Simulation summary

1. Al_6 on hydroxylated monoclinic HfO2(-111) (2.3 terminal, 2.3 bridging OH per nm²), energetically preferred 3D or upright adsorption geometry: r2SCAN+rVV10 shortest Al-Al distance in the cluster 2.47 Å, shortest distance to a surface O atom 1.84 Å, μ_spin(cluster), Hirshfeld 0.0 Bohr magnetons, metal–support adhesion energy of the whole cluster, with the free cluster held in its adsorbed shape (positive if bound) 5.76 eV